wurtzite gallium nitride, Si at the Ga position adjacent to a vacant Ga site (Si_Ga–Va_Ga), charge -1, C1 symmetry, local vibrational mode: the 2nd highest of 6 found about its light atoms, mostly of atoms other than the defect's Si | r²SCAN (remark: the defect has a further local mode, which wasn't calculated; may lie within the host's longitudinal optical band) | squared amplitude of the normalised mass-weighted eigenvector on one N atom at a distance of 1.79 Å from the defect Si 0.32 | kinetic energy distribution (KED) fraction for the more strongly contributing of 2 N atoms located 1.80 Å from the defect Si 0.20 | fraction of the mode's kinetic energy on an N atom 1.80 Å from the defect's Si (smaller fraction of 2 such atoms) 0.12 | fraction of the mode's kinetic energy localized on the defect's Si atom 0.07 | kinetic energy fraction of the mode localized on a N atom near the defect 0.06 | squared amplitude of the normalised mass-weighted eigenvector on one N atom at a distance of 1.69 Å from the defect Si 0.03
diamond-cubic germanium, C substitutional adjacent to interstitial F (C_Ge–F_i), at the measured lattice, charge +1, Cs symmetry, local vibrational mode: the highest of 4 | r²SCAN | fraction of the mode's kinetic energy localized on the defect's C atom 0.88 | fraction of the mode's kinetic energy localized on the defect's F atom 0.06 | fraction of the mode's kinetic energy on a Ge atom 1.87 Å from the defect's F atom 0.03 | angle between ⟨111⟩ and the displacement of the defect C atom 17 deg
4H-silicon carbide, C-on-Si antisite adjacent to vanadium at the Si position, 4H polytype, charge 0, C1 symmetry, local vibrational mode: the highest of 6, mostly of atoms other than the defect's C, in a phonon gap | r²SCAN | squared amplitude of the mode's normalized mass-weighted eigenvector on one C atom 1.67 Å from the defect's C 0.34 | squared amplitude of the mode's normalized mass-weighted eigenvector on one C atom 1.68 Å from the defect's C 0.13 | squared amplitude of the mode's normalized mass-weighted eigenvector on one C atom 1.69 Å from the defect's C 0.09 | fraction of the mode's kinetic energy localized on the defect's C atom 0.06 | squared amplitude of the mode's normalized mass-weighted eigenvector on one C atom 1.63 Å from the defect's C 0.04
3C-gallium phosphide, Si at the Ga position adjacent to a vacant Ga site (Si_Ga–Va_Ga), charge -2, Cs symmetry, local vibrational mode: the 2nd highest of 4 | r²SCAN | fraction of the mode's kinetic energy localized on the defect's Si atom 0.52 | fraction of the mode's kinetic energy on a P atom 2.30 Å from the defect's Si atom 0.21 | kinetic energy fraction of the mode localized on the larger contributor of the 2 P neighbors at 2.31 Å from the defect Si 0.10 | fraction of the mode's kinetic energy on a P atom 2.31 Å from the defect's Si atom (smaller fraction of 2 such atoms) 0.10 | angle between ⟨100⟩ and the displacement of the defect Si atom 19 deg